{"formula": "titanium dicarbide", "sg": "P6/mmm", "case": "in the TiB₂ lattice", "xc": "DFT-PBEsol", "remark": "without LO-TO splitting", "highest phonon wavenumber at q = 0 (without LO–TO splitting) [cm-1]": 475}